At the r2SCAN meta-GGA level, Pb$_5$SnS$_2$Te$_4$ (Pm) (-3.6% biaxial strain in the (100) plane, other dimensions held) shows a softest optical mode frequency at q = 0 (negative if unstable) of 32.95 cm^-1.